{"formula": "epsilon-FeSi(001) surface", "sg": "No. 198", "case": "8.8 Å film", "xc": "GGA-PBE", "remark": "doubtful: it includes the strain energy of another functional's geometry", "surface energy [J/m²]": 2.4}
{"formula": "NaFeAs", "sg": "P4/nmm", "case": "(100) surface, 7.7 Å film", "xc": "GGA-PBEsol", "remark": "doubtful", "surface energy [J/m²]": 1.2}